Calculated properties

formula, symmetry, case, theory, remark, strain-induced change in total energy [meV/atom]
molybdenum mononitride, P6₃/mmc, "+2% biaxial strain in the (0001) plane, other dimensions held", rSCAN, doubtful: it includes the strain energy of another functional's geometry, 4.828